- RbHS [R3m], at 3 GPa: RPA@r2SCAN enthalpy difference with respect to the Cmcm structure 10.83 meV/atom